At the HSE06 level, Ag₃HfF₇ (space group R3m) shows an onset of strong absorption (10 per μm) of 4.456 eV, a reflectance at 589 nm of 6.331 %, a refractive index at 589 nm of 1.672, an extinction coefficient at 589 nm of 0.000, a refractive index at 193 nm of 1.750 and an extinction coefficient at 193 nm of 0.117.
At the GGA-PBEsol level, Hf₂Zr₂CN₃ (space group P3m1) (pressurized to 3 GPa) shows a density of states within about 0.2 eV of the Fermi level of 0.256 states/eV per atom.
According to LDA, C₆H₆O₇ (space group P2₁2₁2₁) has a calculated smallest direct gap of 4.326 eV.
At the HSE06 level, La4Zn3 (space group R-3) shows an energy of formation of -0.24 eV per atom.
At the PBEsol+SOC level, Ce2GeCl2 (space group P-3m1) shows a density of states within about 0.2 eV of the Fermi level of 3.061 states/eV per atom, a largest spin moment on one atom of 0.777 μB and a largest orbital moment on one atom, in size of 0.720 μB.
At the r²SCAN level, Ni₄AsN₇ (space group R3) shows a volume of 9.4 Å³ per atom.
According to r²SCAN, Pb₃Zn₂S₂Te₃ (space group Imm2) has a volume of 34.0 Å³ per atom.
According to SevenNet-l3i5 (machine-learned potential), Ge₃Sn₃C₄ (space group R3m) (remark: doubtful: it relaxed to a cell whose proportions differ from the given one's by over 8%) has a lowest optical phonon at the zone centre (negative if imaginary) of -43.53 cm⁻¹.